orthorhombic PtRu3 (space group Imm2)
functional: r²SCAN
remark: doubtful: it includes the strain energy of another functional's geometry
mixing energy relative to Ru and Pt in the P63/mmc structure: 48.56 meV per atom